Computed values

## rhombohedral ordered HgSe0.4Te0.6 [R3m]
Stillinger-Weber (force field) results
lowest optical phonon at the zone centre (negative if imaginary): 22.61 cm⁻¹